Calculations on a neutral zirconium vacancy defect (next to 2 Ge and 4 Si) in Zr3GeSi (space group C2/m, No. 12) (periodic cell with 30 atoms) with r2SCAN+SOC yield a mean density of states in a window of roughly ±0.4 eV centred on EF of 0.683 states/eV per atom.
Calculations on SnHfSr2O6(100) surface (space group I4/m, No. 87) (film thickness 11.4 Å) with r2SCAN yield an average distance from each atom to its closest neighbor of 2.118 Å, a film thickness measured between the outermost atomic centers of 10.71 Å and a separation of the closest pair of atoms of 1.920 Å.
Calculations on AuPd2Pt(11-20) surface (space group R-3m, No. 166) (film thickness 11.1 Å) with MS-PBEl yield a vacuum work function of 4.81 eV.
With r2SCAN, we obtain for a neutral silicon vacancy defect (next to 2 Ge and 2 Si) in Ge5Si3 (space group P-4m2, No. 115) (Ge-rich environment, 32 atoms per supercell) an energy of formation of 3.20 eV.